Simulation summary

| Formula | Symmetry | System | Theory | Result |
|---|---|---|---|---|
| InAl5Sb6 | Pm | -1% biaxial strain in the (001) plane | HSE06@PBE | calculated band gap 1.57 eV |
| Pb2ErNbO6 | Fm-3m | - | DFT (PBEsol) | total magnetic moment per atom 0.30 μB per atom |